Calculated properties

compound & space group & system & theory & B$_{0}$ [GPa] & experiment \\
\hline
Sn$_{2}$Rh$_{2}$Ni & P$\bar{6}$m2 & - & r2SCAN & 166 & - \\
TiReB4 & P63mc & - & PBE & 276 & - \\
Au$_{4}$Ti & I4/m & - & PBE & 148 & - \\
Ru$_{6}$SrBAs$_{3}$ & P$\bar{6}$m2 & - & PBE & 187 & - \\
MnMg$_{3}$O$_{4}$ & Pmmn & - & r2SCAN+rVV10 & 138 & - \\
Au$_{4}$Tm$_{3}$ & R$\bar{3}$ & - & PBE & 94 & - \\
TbB$_{2}$C$_{2}$ & P4/mbm & - & PBE & 179 & - \\
ZrPSe & P4/nmm & - & r2SCAN & 41 & - \\
D022 vanadium trialuminide & - & - & PBE & 121 & - \\
GaZnY & P6$_{3}$mc & - & r2SCAN & 81 & - \\
kesterite copper zinc germanium selenide & - & - & r2SCAN+rVV10 & 71 & - \\
PtIr$_{2}$Hf & P4/mmm & - & PBE & 264 & - \\
Au$_{2}$IrGd$_{6}$ & P$\bar{6}$2m & - & r2SCAN & 67 & - \\
Ru$_{2}$NbTi & R$\bar{3}$m & - & PBE & 224 & - \\
GaAuO$_{2}$ & P6$_{3}$/mmc & - & r2SCAN & 179 & - \\
LuMgAg & P-62m & - & r2SCAN & 67 & - \\
VThS$_{3}$ & Pnma & - & r2SCAN & 90 & - \\
Al$_{4}$NbZr & F$\bar{4}$3m & - & r2SCAN & 135 & - \\
AlBe$_{2}$NaO$_{4}$ & P$\bar{3}$m1 & - & r2SCAN & 178 & - \\
NaLiBe2As2 & P63/mmc & - & r2SCAN & 49 & - \\
C15 Al$_{2}$Ca & Fd$\bar{3}$m & - & r2SCAN & 61 & bulk modulus 47 GPa \\
ZnPt$_{2}$P & P2$_{1}$ & spin-unpolarized & r2SCAN & 158 & - \\
ZnMgGe & P4/nmm & - & PBE & 59 & - \\
OsU & I2$_{1}$3 & - & r2SCAN & 240 & - \\